Calculated properties

Within SCAN+rVV10, a Te-on-Ta substitution (Te_Ta) in trirutile Ta₂VO₆ (dopant: Te, 12.5%) (remark: not the ground state) is found to have a calculated widest gap near the Fermi level of 0.434 eV and a calculated gap between filled and empty levels of 0.000 eV.